With r2SCAN meta-GGA, we obtain for TaLuN₂ in R3m a computed energy gap of 0.1 eV.
With r2SCAN meta-GGA, we obtain for Mn₂Ba₂OSe₂F₂ in I4/mmm a ΔEf of -2.6 eV atom⁻¹.